DFT results

crystal & symmetry & system & theory & remark & result \\
\hline
BeHg2Zn2Se5 & I-4m2 & - & HSE & - & min. optical phonon freq. at Γ (imag. as negative) 26.97 cm^-1 \\
SrTiF5 & C2/c & - & HSE & - & min. optical phonon freq. at Γ (imag. as negative) 50.08 cm^-1 \\
AlLa₃O & Pm-3m & - & PET-OMAD-S (machine-learned potential) & - & min. optical phonon freq. at Γ (imag. as negative) 54.03 cm^-1 \\
Hg₇Se₂Te₅ & R3m & - & r²SCAN & - & min. optical phonon freq. at Γ (imag. as negative) 12.86 cm^-1 \\
CuAu-I ordered GaInAs₂ & - & +3% uniaxial deformation along [001], cell otherwise fixed & GGA-PBEsol & - & min. optical phonon freq. at Γ (imag. as negative) 60.23 cm^-1 \\
Lu₂Ba₂O₅ & P4/mmm & P = 8 GPa & GGA-PBEsol & - & min. optical phonon freq. at Γ (imag. as negative) 47.98 cm^-1; mean high-frequency relative permittivity 4.595; long-wavelength refractive index n∞ averaged over polarisation directions 2.144; refractive index difference ne − no 0.047 \\
KBrF₂ & R-3m & - & PET-MAD-S 1.6 (machine-learned potential) & - & min. optical phonon freq. at Γ (imag. as negative) 96.72 cm^-1 \\
Sr2GeO4 & Ama2 & - & GGA-PBEsol & - & min. optical phonon freq. at Γ (imag. as negative) 66.92 cm^-1; mean high-frequency relative permittivity 3.456; long-wavelength refractive index n∞ averaged over polarisation directions 1.859 \\
Pd₂SrAs₂ & I4/mmm & - & GGA-PBEsol & - & min. optical phonon freq. at Γ (imag. as negative) 32.40 cm^-1 \\
SnMnNa₂I₆ & R3 & - & MACE-MPA-0 (machine-learned potential) & - & min. optical phonon freq. at Γ (imag. as negative) 35.23 cm^-1 \\
CrCoF₆ & R-3 & at the lattice parameters of CoWF₆ & r²SCAN & doubtful: the run may have ended in a false, metastable or unconverged electronic or spin state & min. optical phonon freq. at Γ (imag. as negative) -101.9 cm^-1 \\
SnPb₃S₄ & R-3m & P = 8 GPa & r²SCAN & - & min. optical phonon freq. at Γ (imag. as negative) 49.11 cm^-1 \\
InTl₃Ba₄P₄ & Cm & - & PET-OMat-S (machine-learned potential) & - & min. optical phonon freq. at Γ (imag. as negative) 39.22 cm^-1 \\
CuWTi₂ & P4/mmm & - & EAM (force field) & doubtful: it relaxed to a cell whose proportions differ from the given one's by over 8% & min. optical phonon freq. at Γ (imag. as negative) 133.8 cm^-1 \\
SiN2 & Pa-3 & +1.2% biaxial strain in the (001) plane & r²SCAN & - & min. optical phonon freq. at Γ (imag. as negative) 407.3 cm^-1; mean high-frequency relative permittivity 5.261; long-wavelength refractive index n∞ averaged over polarisation directions 2.294 \\
HgRuMo & I4mm & at the lattice parameters of MoRuAu & HSE & - & min. optical phonon freq. at Γ (imag. as negative) 153.6 cm^-1 \\
NiAuCu2 & R3m & - & PET-OMat-S (machine-learned potential) & - & min. optical phonon freq. at Γ (imag. as negative) 60.70 cm^-1 \\
InAgBr₄ & I-4 & P = 3 GPa & HSE & - & min. optical phonon freq. at Γ (imag. as negative) 36.00 cm^-1 \\
HfMgO₃ & R32 & - & PET-OMAD-S (machine-learned potential) & - & min. optical phonon freq. at Γ (imag. as negative) 153.4 cm^-1; mean κ_lat (T = 300 K) 9.600 W/(m K); basal-plane (⊥ c) lattice thermal conductivity at T = 300 K 8.023 W/(m K); κph ∥ c at 300 K 12.75 W/(m K); average κL at 300 K (isotopically pure) 9.651 W/(m K) \\
Pb₂AlYMg & P3m1 & - & GGA-PBEsol & - & min. optical phonon freq. at Γ (imag. as negative) 57.89 cm^-1 \\
Cu₃S₂ & R32 & at the lattice parameters of Pd₃S₂ & r²SCAN & - & min. optical phonon freq. at Γ (imag. as negative) 72.60 cm^-1 \\
Ti2AlN & P63/mmc & -1% biaxial strain in the (0001) plane & GGA-PBEsol & - & min. optical phonon freq. at Γ (imag. as negative) 105.9 cm^-1 \\
KHBr₂ & R-3m & - & r²SCAN & - & min. optical phonon freq. at Γ (imag. as negative) 54.87 cm^-1; mean high-frequency relative permittivity 2.285; long-wavelength refractive index n∞ averaged over polarisation directions 1.512; refractive index difference ne − no 0.250 \\
CuHfSi₂ & P4/nmm & +2.4% (001) biaxial strain, out-of-plane dimension fixed & PET-OMat-S (machine-learned potential) & - & min. optical phonon freq. at Γ (imag. as negative) 92.60 cm^-1 \\